Q: What does PET-OMat-S (machine-learned potential) give for the Pd-Co-Ni compound Pd₂Co₈Ni (space group #12)?
A: The formation energy is 0.04 eV atom⁻¹.

Q: What does vdW-DF-cx give for ordered Hf₀.₈Zr₀.₂Ag (space group #123) (remark: doubtful: it includes the strain energy of another functional's geometry)?
A: The formation energy is 0.01 eV atom⁻¹.

Q: What does HSE06 give for the Ti-Ru compound Ti₇Ru (space group #139)?
A: The formation energy is -0.11 eV atom⁻¹.

Q: What does MACE-MPA-0 (machine-learned potential) give for the strontium hafnium oxide Sr₄Hf₄O₁₁ (space group #38)?
A: The formation energy is -3.37 eV atom⁻¹.